DFT results

PET-OMAD-S (machine-learned potential) predicts that B5P2AsSb2 in Imm2 has a Voigt–Reuss–Hill shear modulus of 94.76 GPa, an E_VRH of 229.0 GPa, a VRH Poisson's ratio of 0.208, a HV (empirical estimate) of 14.31 GPa, a longitudinal wave velocity of the polycrystalline aggregate of 7.126 km s⁻¹ and a vt (polycrystal) of 4.326 km s⁻¹.